First-principles data

We ran r2SCAN meta-GGA on Y₄Ag₃Zn in P4/mmm and found that its unit-cell parameter a is 3.616 Å, its c-axis lattice parameter is 14.38 Å, its D_calc is 6.576 g/cc, its mean distance to the closest neighbouring atom is 3.118 Å and its min. internuclear distance is 3.089 Å.

When the (110) surface of SrLa₄Ag₅ in P4/mmm (5.3 Å film) is calculated with PET-MAD-S 1.6 (machine-learned potential) (remark: doubtful: the cells may differ in a second way, such as a distortion that only some of them made, so their differences needn't come from the stated change), the surface energy is 0.72 J m⁻².

When the (100) surface of BaMgAuGa₂ in Imm2 (8.9 Å film) is calculated with r2SCAN meta-GGA, the surface energy is 0.88 J m⁻².

We ran r2SCAN+SOC on a neutral V_{As} center in GaAl₃N₃As in P3m1 (32-atom cell, from the pure elements) and found that its formation energy E_f is -0.32 eV.

We ran r2SCAN+rVV10 on a neutral V_{Y} center (next to 1 Ga and 7 Zn) in Y₄Zn₃Ga in R3̄m (32-atom cell) and found that its average DOS within approximately ±0.4 eV of the Fermi level is 0.734 states/eV per atom.

We ran DFT-LDA on the (001) surface of Sr2Pd in Pnma (4.8 Å film) (remark: doubtful: it includes the strain energy of another functional's geometry) and found that its surface energy is 0.55 J m⁻².

When the (110) surface of Ir2InGa in P4/mmm (12.6 Å film) is calculated with DFT (PBEsol), the surface energy is 1.71 J m⁻².

We ran r2SCAN meta-GGA on a neutral H interstitial in ThRuSi3 in I4mm (25-atom cell, from the pure elements) and found that its formation energy E_f is 0.57 eV.

When a Zr_{Hf} center in Heusler HfNi₂Al in Fm3̄m (1 in 8) is calculated with DFT (PBEsol), the average DOS within approximately ±0.4 eV of the Fermi level is 0.675 states/eV per atom.

When a Pb_{Sn} center in NiCuSn₂ in P3̄m1 (1 in 18) is calculated with BEEF-vdW, the average DOS within approximately ±0.4 eV of the Fermi level is 0.410 states/eV per atom.

We ran DFT (PBEsol) on a neutral Ag vacancy (next to 6 Ag, 5 Au and 1 Pt) in PtAu3Ag4 in P-1 (32-atom cell, from the pure elements) and found that its formation energy E_f is 0.83 eV.

We ran DFT-LDA on Zr2Ge in P-62m and found that its theoretical band gap is 0.00 eV.